First-principles data

Task: estimate the GGA-PBEsol result for tetragonal PtW (101) (P4/mmm) (11.4 Å thick film).
Answer: workfunction 5.3 eV